First-principles data

Task: estimate the r2SCAN+SOC result for B19 WIr(1 1 0) surface (t_film = 8.2 Å).
Answer: density of states N(E) averaged over approximately E_F ± 0.2 eV 0.777 states/eV per atom

Q: What does HSE06 give for CaAuIn(1 0 0) surface in Pnma (t_film = 10.9 Å) (remark: doubtful: it includes the strain energy of another functional's geometry)?
A: The specific surface energy is 0.87 J/m2.

Q: What does HSEsol give for the point defect Ti_Zr in ScZrGa4 in F-43m (1 out of 4)?
A: The density of states N(E) averaged over approximately E_F ± 0.4 eV is 0.333 states/eV per atom.

Task: estimate the MACE-MPA-0 (machine-learned potential) result for the point defect C_P (site 1 of 2) in Al2PAs in R3 (1 out of 8).
Answer: ΔE_sub 1.92 eV

Q: What does PBEsol give for the point defect Te_As in MgHgSi2As4 in I-4 (1 out of 20)?
A: The ΔE_sub is 0.88 eV.

Q: What does r2SCAN+SOC give for Ti4MoBi(0 1 0) surface in C2/m (t_film = 5.1 Å)?
A: The WF is 3.47 eV.

Q: What does HSE06 give for the point defect Ta_Mg in MgV2O4 in I4_1/amd (1 out of 4) (remark: not the ground state; doubtful: the cell's symmetry or starting geometry may have kept it from a lower structure)?
A: The density of states N(E) averaged over approximately E_F ± 0.4 eV is 0.058 states/eV per atom.

Task: estimate the r2SCAN result for RuCu2Al3 in P4/mmm.
Answer: unit cell dimension a 3.011 angstrom, unit-cell edge length c 8.660 angstrom, mass density 6.537 g cm⁻³, mean nearest-neighbour (NN) spacing 2.557 angstrom and minimum distance between any two atoms 2.539 angstrom

Task: estimate the PET-OMat-S (machine-learned potential) result for a neutral Pt vacancy (site 3 of 5) in PtSeTe in P3m1 (45-atom cell, from the pure elements) (remark: doubtful: it includes the strain energy of another functional's geometry).
Answer: E_f 2.18 eV

Task: estimate the LDA result for Y2Al3Si2 in C2/m.
Answer: density of states N(E) averaged over approximately E_F ± 0.2 eV 0.299 states/eV per atom

Task: estimate the MACE-MPA-0 (machine-learned potential) result for Rb2P2MnS6(0 1 0) surface in P2_1/c (t_film = 6.1 Å).
Answer: specific surface energy 0.15 J/m2

Q: What does vdW-DF3-opt2 give for AlSiO3(10-10) surface in P-31m (t_film = 8.2 Å) (remark: doubtful: it includes the strain energy of another functional's geometry)?
A: The specific surface energy is 1.57 J/m2.

Q: What does r2SCAN give for the neutral point defect Pd_Bi in Pd6CuBi in P4/mmm (32 atoms per supercell)?
A: The density of states N(E) averaged over approximately E_F ± 0.4 eV is 0.923 states/eV per atom.

Q: What does r2SCAN give for a neutral Al vacancy (site 2 of 2) in La5InAl4 in P4/mmm (40-atom cell, from the pure elements)?
A: The E_f is 0.99 eV.

Task: estimate the PBEsol result for LaCO(0 1 0) surface in C2/m (t_film = 4.0 Å).
Answer: conduction band minimum below the vacuum level 1.45 eV

Q: What does PET-OMat-S (machine-learned potential) give for the point defect As_Te (site 5 of 5) in Ge2Sb4Se3Te5 in Cm (1 out of 15) (remark: doubtful: it includes the strain energy of another functional's geometry)?
A: The ΔE_sub is 0.27 eV.